{"compound": "In₅Ga₅Bi", "space_group": "P-6m2, No. 187", "method": "DFT-r2SCAN", "enthalpy of formation [eV atom⁻¹]": 0.09}
{"compound": "HfPdAgIn", "space_group": "F-43m, No. 216", "method": "DFT-r2SCAN", "enthalpy of formation [eV atom⁻¹]": -0.41}
{"compound": "La3Pd20Ge6", "space_group": "Fm-3m", "method": "DFT-r2SCAN", "enthalpy of formation [eV atom⁻¹]": -0.68}
{"compound": "SnP₂O₇", "space_group": "P2₁/c, No. 14", "method": "DFT-r2SCAN", "enthalpy of formation [eV atom⁻¹]": -2.23}